DFT results

initially bare wurtzite ZnO(10-10), after replacing 3.0 O per nm² by 2 Br each, 1.34 nm² cell
functional: HSE06//r2SCAN+rVV10
remark: a rebuilt layer, which a real surface needn't reach
ΔE_vac vs. the unmodified surface (referenced to the potential deep in the slab): 0.48 eV

GaAs(110) slab, initially bare, with H surface coverage of 13.3 atoms per square nanometre, 1.35 nm² cell
functional: r2SCAN+rVV10
remark: a rebuilt layer, which a real surface needn't reach; this method missed its lab check on level shifts
ΔE_vac vs. the unmodified surface (referenced to the potential deep in the slab): -0.57 eV

initially bare tetragonal SrTiO3(001), SrO-ended, after replacing 2.5 O per nm² by 2 F each, 1.21 nm² cell
functional: rev-vdW-DF2//r2SCAN+rVV10
ΔE_vac vs. the unmodified surface (referenced to the potential deep in the slab): 1.81 eV

hydroxylated (001)-oriented monoclinic ZrO₂ with 7.5 bridging OH nm⁻², plus 7.5 adsorbed HF nm⁻², 1.07 nm² cell
functional: HSE06//r2SCAN+rVV10
remark: a rebuilt layer, which a real surface needn't reach
ΔE_vac vs. the unmodified surface (referenced to the potential deep in the slab): -0.17 eV

Ge(110), with one H on each top Ge atom, after replacing 6.6 H per nm² by Cl, 1.36 nm² cell
functional: HSE06//r2SCAN+rVV10
remark: r2SCAN+rVV10 missed its lab check on level shifts
ΔE_vac vs. the unmodified surface (referenced to the potential deep in the slab): 1.64 eV

hydroxylated (111) face of MgO with bromine in place of 6.6 of the original 13.1 bridge-bonded OH groups per square nanometer, 0.92 nm² cell
functional: RPBE//r2SCAN+rVV10
remark: a rebuilt layer, which a real surface needn't reach
ΔE_vac vs. the unmodified surface (referenced to the potential deep in the slab): 4.30 eV

α-quartz SiO₂(0001) with 9.7 geminal silanols per nm², following Cl-for-OH substitution at 6.3 per nm², 1.44 nm² cell
functional: HSE06//r2SCAN+rVV10
remark: a rebuilt layer, which a real surface needn't reach
ΔE_vac vs. the unmodified surface (referenced to the potential deep in the slab): 0.34 eV

S adsorbed on clean Si(100)-p(2×2) with tilted dimers, 0.8 atoms/nm², 1.18 nm² cell
functional: HSE06//r2SCAN+rVV10
remark: r2SCAN+rVV10 missed its lab check on level shifts
ΔE_vac vs. the unmodified surface (referenced to the potential deep in the slab): 0.07 eV

restructured, hydroxylated h-La₂O₃(0001) surface bearing OH, after OH-to-Br exchange at 2.5 sites per nm², 1.20 nm² cell
functional: RPBE//r2SCAN+rVV10
remark: a rebuilt layer, which a real surface needn't reach
ΔE_vac vs. the unmodified surface (referenced to the potential deep in the slab): 1.27 eV

initially bare AlN(10-10), after adsorbing 8.6 F per nm², 0.93 nm² cell
functional: r2SCAN+rVV10
remark: a rebuilt layer, which a real surface needn't reach
ΔE_vac vs. the unmodified surface (referenced to the potential deep in the slab): 3.26 eV

rearranged OH-terminated amorphous Al₂O₃ after adsorption of 1.8 HF/nm², 1.11 nm² cell
functional: r2SCAN+rVV10
remark: a rebuilt layer, which a real surface needn't reach; one patch of a glass that a learned potential made
ΔE_vac vs. the unmodified surface (referenced to the potential deep in the slab): 0.45 eV

H-terminated 4H-SiC(0001̄) (one H per top C) with 12.2 H per nm² replaced by I, 0.98 nm² cell
functional: HSE06//r2SCAN+rVV10
remark: a rebuilt layer, which a real surface needn't reach; on the hexagonally stacked one of this polytype's two terraces; r2SCAN+rVV10 missed its lab check on level shifts
ΔE_vac vs. the unmodified surface (referenced to the potential deep in the slab): 1.94 eV